| Compound | System | Theory | Remark | Result |
|---|---|---|---|---|
| V_O defect in amorphous In-Ga oxide, In/Ga = 3/1 | N = 180 atoms, sample 5 | HSE06 + transition-state theory with r2SCAN prefactors | a learned potential made the glass; not checked against measurements; corrected for the glass's own relaxation | log10 of the diffusivity's Arrhenius prefactor in cm²/s (charge +2, 100 to 400 °C) -1.4 |
| interstitial H in amorphous In-Ga-Zn-O with an In:Ga:Zn atomic ratio of 1:1:2 | N = 162 atoms, sample 4 | HSE06 (relaxed in HSE06) + transition-state theory with r2SCAN prefactors | a learned potential made the glass; the activation energy is too high, to judge by measurements | log10 of the diffusivity's Arrhenius prefactor in cm²/s (charge +1, 100 to 400 °C) -1.6 |
| an O vacancy in amorphous In-Ga-Zn oxide (In:Ga:Zn = 3:2:1) | 174-atom sample no. 1 | HSE06 (relaxed in HSE06) + transition-state theory with r2SCAN prefactors | a learned potential made the glass; not checked against measurements | log10 of the diffusivity's Arrhenius prefactor in cm²/s (charge +2, 100 to 400 °C) -0.1 |
| interstitial H in amorphous In-Ga-Zn-O with an In:Ga:Zn atomic ratio of 2:3:1 | N = 174 atoms, sample 6 | HISS + transition-state theory with r2SCAN prefactors | a learned potential made the glass; the activation energy is too high, to judge by measurements | log10 of the diffusivity's Arrhenius prefactor in cm²/s (charge +1, 100 to 400 °C) -1.9 |
| interstitial H in amorphous In-Ga-Zn-O with an In:Ga:Zn atomic ratio of 1:3:6 | N = 154 atoms, sample 6 | HSE06 + transition-state theory with r2SCAN prefactors | a learned potential made the glass; the activation energy is too high, to judge by measurements | log10 of the diffusivity's Arrhenius prefactor in cm²/s (charge +1, 100 to 400 °C) -1.7 |
| interstitial H in amorphous In-Zn-O with an In/Zn atomic ratio of 2/1 | N = 168 atoms, sample 7 | HSE06 (relaxed in HSE06) + transition-state theory with r2SCAN prefactors | a learned potential made the glass; the activation energy is too high, to judge by measurements | log10 of the diffusivity's Arrhenius prefactor in cm²/s (charge +1, 100 to 400 °C) -1.8 |
| interstitial H in amorphous In-Ga-Zn-O with an In:Ga:Zn atomic ratio of 1:1:4 | N = 156 atoms, sample 1 | HSE06 (relaxed in HSE06) + transition-state theory with r2SCAN prefactors | a learned potential made the glass; the activation energy is too high, to judge by measurements | log10 of the diffusivity's Arrhenius prefactor in cm²/s (charge +1, 100 to 400 °C) -1.5 |
| hydrogen interstitial in melt-quenched amorphous InGaZnO$_4$ (270 K/ps) | N = 168 atoms, sample 7 | HSE06 + transition-state theory with r2SCAN prefactors | a learned potential made the glass; the activation energy is too high, to judge by measurements | log10 of the diffusivity's Arrhenius prefactor in cm²/s (charge +1, 100 to 400 °C) -1.0 |